HSE06 on r²SCAN geometries predicts that a Ga atom (neighbours O at 1.80, 1.82 and 1.91 Å; H at 1.63 Å; nearest metal Zn at 3.13 Å; 1.63 Å from the defect) at an O vacancy holding two H (charge 0; as two H on metals; the missing O was bonded to 2 Ga and 1 Zn; nearest metals Zn at 1.8 Å, Ga at 2.0 Å, Ga at 2.2 Å, In at 3.6 Å and Zn at 3.7 Å) in melt-quenched amorphous InGaZnO$_4$ (quench rate 270 K/ps) (remark: such values missed their lab check; a learned potential made the glass; includes a lasting rearrangement of the glass) has a quadrupole coupling C_Q of ⁷¹Ga of -15.1 MHz and a field-gradient asymmetry η of 0.83.